Simulation summary

Within r2SCAN, tetragonal SrYPd6 in P4/mmm is found to have a magnetic moment per atom of 0.00 Bohr magnetons per atom.
hexagonal Be in P63/mmc was studied in r2SCAN, where its magnetic moment per atom equals 0.00 Bohr magnetons per atom.
Within BEEF-vdW, hexagonal La2TbAl6 in P6/mmm (remark: 4f moments left out) is found to have a magnetic moment per atom of 0.00 Bohr magnetons per atom.
Experimentally, Cu2MnAl (Fm-3m) has a saturation moment per atom of 1.03 μB (L2_1). Cu2MnAl Heusler alloy in Fm-3m was studied in r2SCAN, where its magnetic moment per atom equals 0.94 Bohr magnetons per atom.